DFT results

According to r²SCAN on r²SCAN+rVV10 geometries, a Hf atom (in C9H24HfN3; bonded to 3 N, and to 3 O of the surface) of the adsorbed product of the step Hf(NEtMe)4 → Hf(NEtMe)3* + NEtMe* on bare monoclinic HfO2(-111) (coverage 0.76 per nm²) (remark: the product may have lower forms) has a Bader charge of Hf (ground state) of 2.46 e, a Bader charge of Hf (with the core hole, counting its charge) of 2.49 e and an adsorbate's gain of Bader electrons with the core hole (which overstates the charge transfer) of 0.40.